Simulation summary

Fe3Al in Fm-3m, No. 225, +1.5% uniaxial strain along [110]
functional: PBEsol+SOC
magnetic moment: 1.46 Bohr magnetons per atom
experimental value: unstrained Fe3Al (Fm-3m): saturation moment per atom = 1.3 μB

In2CuVS4 in Amm2
functional: HSE06
magnetic moment: 0.25 Bohr magnetons per atom